Computed values

DFT-PBEsol gives Mg₂Cd₄Se₃S₂Te (Cm) a volume of 27 Å3/atom.